## thallium lead iodide (TlPbI<sub>3</sub>) [#63], (110) slab, 8.7 Å film
PBEsol results
E<sub>vac</sub> − E<sub>VBM</sub>: 5.90 eV

## moganite (SiO2) [C2/c], (001) surface, 13.7 Å film
AM05 results
E<sub>vac</sub> − E<sub>VBM</sub>: 6.69 eV
observed: SiO2 (amorphous): ionisation energy = 9.4 eV

## MgCd3O4 [P-43m]
PBEsol results
a: 4.940 Å

## NbMoAs4 [C2/m], (100) surface, 8.4 Å film
PBEsol results
work function: 4.79 eV

## AgAu [#166], In-for-Ag substitution, 1 in 16
optB88-vdW results
near-Fermi-level density of states (DOS, window half-width ≈ 0.4 eV): 0.270 states/eV per atom

## Pd<sub>2</sub>Pt<sub>4</sub>Ge<sub>3</sub> [#38]
PET-OMat-S (machine-learned potential) results
K<sub>0</sub>: 170 GPa

## HfZr<sub>2</sub>N<sub>3</sub> [#12], O-for-N substitution (site 1 of 2), 5.56% O
r2SCAN+D3(BJ)-ATM results
near-Fermi-level density of states (DOS, window half-width ≈ 0.4 eV): 0.315 states/eV per atom

## zinc-blende AlAs [F-43m], (110) surface, 10.0 Å film
HSE06@PBE results
conduction band minimum below the vacuum level: 4.36 eV
observed: AlAs (F-43m): electron affinity = 3.5 eV (approximate value)

## Ca6AuMg [C2/m]
PBEsol results
near-Fermi-level density of states (DOS, window half-width ≈ 0.2 eV): 1.109 states/eV per atom

## OsAgS<sub>3</sub> [#161], W-for-Os substitution, 1 in 6
PBE results
ΔE<sub>sub</sub>: -1.20 eV

## NbMoO<sub>4</sub>, nanosheet
MACE-MPA-0 (machine-learned potential) results
remark: doubtful: the cell and its end members may not have kept one structure
mixing energy relative to isostructural MoO<sub>2</sub> and NbO<sub>2</sub> sheets: 18.34 meV per atom

## NbWMoS<sub>6</sub> [#8]
PBE+D3(BJ) results
near-Fermi-level density of states (DOS, window half-width ≈ 0.2 eV): 0.339 states/eV per atom

## CuIn5Se8 [F-43m], neutral Cu-on-In antisite (4-fold site), 28-atom cell, from the pure elements
r2SCAN results
E<sub>form</sub>: 2.06 eV

## elpasolite dipotassium sodium hexafluoroaluminate, Ca-for-Na substitution, 1 in 4
r2SCAN results
a: 8.203 Å
mean dopant-site bond length (CN = 6): 2.251 Å
change in average atomic volume: 5.029 %

## vanadium dioxide (VO<sub>2</sub>), thin film exposing the (100) face, about 9 Å thick, with Se for the outermost O
RPBE results
work function: 5.08 eV

## (10-11)-oriented hcp rhodium metal surface, 4.2 Å film
PBE results
near-Fermi-level density of states (DOS, window half-width ≈ 0.2 eV): 2.185 states/eV per atom